DFT results

CH3CH(CH2)CH3 elimination from surface Al(CH3CH(CH2)CH3)2 leaving Al(CH3CH(CH2)CH3)* and adsorbed CH3CH(CH2)CH3 on Al-terminated Ni2Al3(10-11) / optB88-vdW//rev-vdW-DF2 (remark: the same calculation in rev-vdW-DF2 missed its lab check; the saddle has no imaginary mode on a rigid slab) / barrier height from the adsorbed reactant to the transition state: 0.11 eV
reaction Co(acac)3* → Co(acac)2* + acac* on Co/Si-terminated CoSi(100) precovered with 14.1 Si per nm², 1.56 nm² cell, acac: acetylacetonate / optB88-vdW//rev-vdW-DF2 (remark: the same calculation in rev-vdW-DF2 missed its lab check on clean surfaces' barriers; the surface itself rearranges) / barrier height from the adsorbed reactant to the transition state: 0.16 eV
reaction Mo(CH3NCH2)(N(CH3)2)* → Mo(N(CH3)2)* + CH3NCH2* on Mo/Si-terminated tetragonal MoSi2(110) / rev-vdW-DF2 (remark: this method missed its lab check; the saddle has no imaginary mode on a rigid slab; a much lower path may exist) / barrier height from the adsorbed reactant to the transition state: 1.54 eV
the reaction dmap* → CH3CHCH2N(CH3)CH3* + O* on Ni/Si-terminated NiSi(010) (axes b < a < c), dmap: 1-dimethylamino-2-propoxide / RPBE//rev-vdW-DF2 / barrier height from the adsorbed reactant to the transition state: 1.34 eV
the reaction CCHCHC* → CHCHC* + C* on Rh(100) / optB88-vdW//rev-vdW-DF2 (remark: the same calculation in rev-vdW-DF2 missed its lab check) / barrier height from the adsorbed reactant to the transition state: 1.35 eV
cyclo[CH(SiH2)CHCHCHCH]* ⟶ (Cp)* + SiH2* on Ti5Si3(0001) with mixed Si/Ti termination / RPBE//rev-vdW-DF2 (remark: the program warned about an electronic state) / barrier height from the adsorbed reactant to the transition state: 0.73 eV
the reaction C2H4* → 2 CH2* on Co/Si-terminated CoSi2(110) / r²SCAN+rVV10//rev-vdW-DF2 (remark: the same calculation in rev-vdW-DF2 missed its lab check) / barrier height from the adsorbed reactant to the transition state: 1.16 eV / ETS − E(gas-phase reactant): -0.45 eV
reaction Si2H6* → 2 SiH3* on Ru(10-15) precovered with 2.4 Me-amd per nm², 1.69 nm² cell, Me-amd: N,N'-dimethylacetamidinate / optB88-vdW//rev-vdW-DF2 (remark: the same calculation in rev-vdW-DF2 missed its lab check on clean surfaces' barriers; an adsorbate has partly split; an adsorbed state may be short-lived; it may split as it lands; the barrier may be far too high, as the path may not begin at the reactant's lowest pose; only an estimate, as no saddle converged) / barrier height from the adsorbed reactant to the transition state: 0.57 eV
decomposition of NbCl5* to NbCl4* + Cl* over silicon-terminated NbSi2(10-12) with preadsorbed hydrogen (9.8 atoms/nm²), 1.53 nm² surface supercell / rev-vdW-DF2 (remark: this method missed its lab check on clean surfaces' barriers; the surface itself rearranges; the layer rearranges into a higher form than its reference, and a lower one may exist) / barrier height from the adsorbed reactant to the transition state: 0.25 eV / ETS − E(gas-phase reactant): -1.27 eV / transition-state destabilisation relative to the clean surface, both energies referenced to the gas (positive = less stable): 0.95 eV
elementary step CH3CH2I* → CH2CH2I* + H* on CH2CHCH2-covered Ir(111) with 2.9 preadsorbed CH2CHCH2 per nm², 1.03 nm² surface supercell / optB88-vdW//rev-vdW-DF2 (remark: the same calculation in rev-vdW-DF2 missed its lab check on clean surfaces' barriers; the layer rearranges into a higher form than its reference, and a lower one may exist; further bonds break past the saddle) / barrier height from the adsorbed reactant to the transition state: 0.45 eV / reverse barrier height, Eb,rev, from products at infinite separation on the surface: 0.23 eV / transition-state destabilisation relative to the clean surface, both energies referenced to the gas (positive = less stable): 0.54 eV
reaction Pt(CH3)(Cp)* → Pt(Cp)* + CH3* on Pt(111) / rev-vdW-DF2 (remark: this method missed its lab check; an adsorbate's ring lies on the surface, and has nearly left its metal) / barrier height from the adsorbed reactant to the transition state: 0.59 eV
reaction Al(CH3)2(Cp)* → Al(CH3)(Cp)* + CH3* on Al-terminated θ-CuAl2(001) / rev-vdW-DF2 (remark: this method missed its lab check; an adsorbate's ring lies on the surface, and has nearly left its metal) / barrier height from the adsorbed reactant to the transition state: 0.16 eV
reaction Ni(iPr-dad)2* → Ni(iPr-dad)* + iPr-dad* on Ni(111), iPr-dad: 1,4-diisopropyl-1,4-diazabutadiene / optB88-vdW//rev-vdW-DF2 (remark: the same calculation in rev-vdW-DF2 missed its lab check; the barrier may be far too high, as the path may not begin at the reactant's lowest pose; DFT didn't follow the whole path) / barrier height from the adsorbed reactant to the transition state: 1.66 eV / ETS − E(gas-phase reactant): -1.37 eV
ligand-dissociation step Cu(CH3NC(CH3)NCH2)* ⟶ Cu* + CH3NC(CH3)NCH2* at the Cu(111) surface / rev-vdW-DF2 (remark: this method missed its lab check) / barrier height from the adsorbed reactant to the transition state: 0.29 eV
the reaction MoO2(acac)2* → MoO2(CH3C(O)CC(CH3)O)(acac)* + H* on Mo(110) precovered with 14.3 Zn per nm², 1.75 nm² cell, acac: acetylacetonate / RPBE//rev-vdW-DF2 (remark: the reactant is unbound in this method, so this means little) / barrier height from the adsorbed reactant to the transition state: 2.27 eV
reaction Al(acac)(CH3)* → Al(acac)* + CH3* on Al/Cu-terminated η2-CuAl(001) (axes b < c < a), acac: acetylacetonate / r²SCAN+rVV10//rev-vdW-DF2 (remark: the same calculation in rev-vdW-DF2 missed its lab check; the barrier may be too low, as DFT didn't follow the whole path; a much lower path may exist) / barrier height from the adsorbed reactant to the transition state: 1.84 eV